Computed values

When a neutral magnesium-site vacancy in MgYPd5P2 (P4/mmm, no. 123) (36-atom host supercell) is calculated with DFT (PBEsol), the electronic density of states near the Fermi level (within about 0.4 eV) is 0.270 states/eV per atom. We ran DFT-LDA on ScCoCuSn (F-43m, no. 216) and found that its electronic density of states near the Fermi level (within about 0.4 eV) is 0.731 states/eV per atom. When Sc2InAlC (P4/mmm) is calculated with r2SCAN meta-GGA, the electronic density of states near the Fermi level (within about 0.4 eV) is 0.233 states/eV per atom. When CrRh3 (Pm-3m) is calculated with WC, the electronic density of states near the Fermi level (within about 0.4 eV) is 1.052 states/eV per atom, the spin polarization around the Fermi energy is 33.22 % and the maximum spin magnetic moment on a single atom is 1.783 Bohr magnetons. We ran DFT (PBEsol) on a mercury substitutional on aluminum (14-fold site) in CaCu4Al8 (C2/m, no. 12) (1 of 16 replaced) and found that its electronic density of states near the Fermi level (within about 0.4 eV) is 0.239 states/eV per atom. We ran PBEsol+SOC on FeCo4Ni2 (Cm) and found that its electronic density of states near the Fermi level (within about 0.4 eV) is 1.228 states/eV per atom, its maximum spin magnetic moment on a single atom is 2.198 Bohr magnetons and its largest orbital moment magnitude on any atom is 0.078 Bohr magnetons. We ran DFT-LDA on VMoMn4 (F-43m, no. 216) and found that its electronic density of states near the Fermi level (within about 0.4 eV) is 1.439 states/eV per atom. When Ge2Si3C3 (Pm) is calculated with DFT (PBEsol), the electronic density of states near the Fermi level (within about 0.4 eV) is 0.172 states/eV per atom. We ran r2SCAN+D3(BJ) on ordered Mo0.5W0.5Te2 (Pmn21, no. 31) and found that its electronic density of states near the Fermi level (within about 0.4 eV) is 0.253 states/eV per atom and its excess enthalpy over a mechanical mixture of P21/m MoTe2 and P21/m WTe2 is -0.173 meV/atom. We ran HSE03 on a neutral Pd vacancy (site 5 of 5) in ScPd14Ag (P4/mmm) (32-atom cell) and found that its electronic density of states near the Fermi level (within about 0.4 eV) is 0.855 states/eV per atom. When PdNi5Se8 (I-4m2, no. 119) is calculated with HSE06 hybrid DFT, the electronic density of states near the Fermi level (within about 0.4 eV) is 0.419 states/eV per atom. We ran r2SCAN meta-GGA on LaRhGa (P63/mmc, no. 194) and found that its electronic density of states near the Fermi level (within about 0.4 eV) is 0.708 states/eV per atom.